Calculated properties

According to AM05, AlCoO3 (space group R-3) (pressure: 6 GPa) has a cell volume per atom of 8.4 Å³/atom.